Simulation summary

r²SCAN gives Pt5InGe in P4/mmm a lattice constant a of 3.991 Å, a lattice constant c of 7.183 Å, a density of 16.88 g/cm³ and a mean distance to the nearest neighbour of 2.604 Å. PBEsol gives AlCo<sub>2</sub>Rh<sub>2</sub>Ti<sub>2</sub>Zn in P-4m2, #115 a density of states within about 0.4 eV of the Fermi level of 0.605 states/eV per atom. r²SCAN gives Bi<sub>2</sub>Ca<sub>5</sub>OSe in P4/mmm, #123 an elastic Debye temperature of 287.6 K. vdW-DF3-opt2 predicts that B2 CoGa in Pm-3m, #221 (20 GPa) has a density of states within about 0.2 eV of the Fermi level of 0.633 states/eV per atom and a mean Fermi velocity of 2.818 10⁵ m/s. LDA gives MgO in Fm-3m an electron effective mass of 0.35 electron masses. r²SCAN predicts that VRuCoSi3 in Pmm2 has a formation energy of -0.37 eV per atom. r²SCAN predicts that CrTi5MoN7 in R3m (on the lattice of CrTi5HfN7) has a density of states within about 0.4 eV of the Fermi level of 0.436 states/eV per atom, a spin polarisation near the Fermi level of -0.58 % and a largest spin moment on one atom of 2.503 μB. HISS predicts that AlBMn in C2/m, #12 ((001) plane strained biaxially by +2.4%) has a calculated smallest direct gap of 1.077 eV, an energy relative to the unstrained cell of 14.31 meV/atom and a mean in-plane stress, positive in tension of 9.224 GPa.